DFT results

At the mBEEF level, the (001) surface of RbAuBr4 (space group P21/c) (8.7 Å film) shows an E_vac − E_CBM of 5.3 eV.
According to HSE03, the (11-20) surface plane of Mg1 Pb2 S2 Se1 (space group P3m1, no. 156) (d_slab = 4.1 Å) has an E_vac − E_CBM of 2.6 eV.
At the r²SCAN level, Ba1 Ge3 Ir1 (space group I4mm, no. 107) shows a cell length a of 4.563 Å and a unit-cell parameter c of 10.23 Å.
At the BLYP level, Ba2 Pb3 Sn1 Te6 (space group Cm, no. 8) shows an effective mass of electrons of 0.19 m_e.
According to HSE, the (110) surface plane of F6 Fr1 Mn1 Rb1 (space group F-43m, no. 216) (d_slab = 12.5 Å) has a net magnetic moment μ of 0.3 Bohr magnetons per atom.
At the GGA-PBEsol level, C3 N1 Ti4 (space group Pm-3m, no. 221) shows a density of electronic states g(E) within roughly 0.4 eV on either side of the Fermi level of 0.246 states/eV per atom.
According to HSE, the (001) surface plane of Pd1 Sr2 (space group Pnma, no. 62) (d_slab = 9.6 Å) has a density of electronic states g(E) within roughly 0.4 eV on either side of the Fermi level of 0.554 states/eV per atom.
According to GGA-PBEsol, a vanadium atom occupying a Ti lattice site (site 3 of 3) in Hf1 Mg2 O10 Ti3 (space group Cm, no. 8) (11.1% V doping) has a net magnetic moment of the simulation cell (spin only) of 1 Bohr magnetons and a largest local magnetic moment (spin contribution) of 0.713 Bohr magnetons.
According to HSE, a Cu atom occupying a Zn lattice site (Cu(Zn)) (site 3 of 3) in Mg1 Se3 Te1 Zn3 (space group R3m, no. 160) (site fraction 1/12) has a calculated occupied-unoccupied gap of 0.000 eV.
According to HISS, the (11-20) surface plane of Cu1 Sc1 Se2 (space group P3m1, no. 156) (d_slab = 3.9 Å) has an ionisation energy of 6.3 eV.
According to r²SCAN, a neutral Lu vacancy in a sheet of LuScS2Br2 (36-atom cell) (remark: doubtful: the moment doesn't fit the electron count, so bands are partly filled on this k-mesh) has a net magnetic moment of the simulation cell (spin only) of 2.005 Bohr magnetons and a largest local magnetic moment (spin contribution) of 0.601 Bohr magnetons.
At the r²SCAN level, an As atom occupying a N lattice site (As(N)) in N1 Zr2 (space group I41/amd, no. 141) (site fraction 1/10) shows a ΔE_sub of 3.8 eV.
At the PET-MAD-S 1.6 (machine-learned potential) level, LaY2Ga2 (space group Fmmm) shows a mean atomic volume of 27 Å³/atom.
At the r²SCAN+rVV10 level, a Bi atom occupying a Fe lattice site (Bi(Fe)) in Fe1 In2 Se4 (space group I-4, no. 82) (site fraction 1/5) (remark: doubtful: it includes the strain energy of another functional's geometry) shows a ΔE_sub of 1.1 eV.
At the GGA-PBEsol level, ordered PbS0.6Te0.4 (space group R-3m, no. 166) (remark: without LO-TO splitting) shows an ω_max(Γ) of 218 1/cm.
According to HSE, a Ta atom occupying a Ti lattice site (Ta(Ti)) (next to 6 Ga, 2 Ti and 4 Zn) in Ga5 Ti5 Zn2 (space group C2/m, no. 12) (20% Ta doping) has a density of electronic states g(E) within roughly 0.4 eV on either side of the Fermi level of 0.374 states/eV per atom.
At the HSE level, a Sb atom occupying a P lattice site (Sb(P)) in Au1 Li1 P2 (space group C2/m, no. 12) (8.33% Sb doping) shows a cell length a of 9.296 Å, a lattice constant b of 3.322 Å, a unit-cell parameter c of 5.725 Å, an avg. dopant–NN distance (6 neighbors) of 2.716 Å and a volumetric strain based on volume per atom of 2.771 %.
At the GGA-PBEsol level, the (110) surface plane of Ni3 Pd1 (space group P4/mmm, no. 123) (d_slab = 5.5 Å) shows a net magnetic moment μ of 0.6 Bohr magnetons per atom.
At the r²SCAN level, the (10-10) surface plane of Ag1 Cu2 Ga1 Sc4 (space group R-3m, no. 166) (d_slab = 6.7 Å) shows a surface energy of 1.5 J/m^2.
At the HSE level, the (11-20) surface plane of ordered Hf0.5Zr0.5Cu3 (space group R-3, no. 148) (d_slab = 3.7 Å) shows a calculated band gap of 0.0 eV.
According to HSE12s, the (110) surface plane of Cu5 Mo1 (space group P4/mmm, no. 123) (d_slab = 9.0 Å) has an electron work function of 4.1 eV.
At the HSE level, Cd1 Ge1 N2 (space group I-42d, no. 122) shows a calculated largest eigenvalue gap in the neighborhood of the Fermi level of 2.079 eV and a calculated occupied-unoccupied gap of 2.079 eV.
At the LDA+U level, a sheet of NiCO5 (space group P1) (1 layer) (remark: doubtful: the run may have ended in a false, metastable or unconverged electronic or spin state) shows an effective mass of electrons of 1.85 m_e.
At the SCAN level, Ca1 Cu4 Zn2 (space group I4/mmm, no. 139) shows a density of electronic states g(E) within roughly 0.4 eV on either side of the Fermi level of 0.344 states/eV per atom.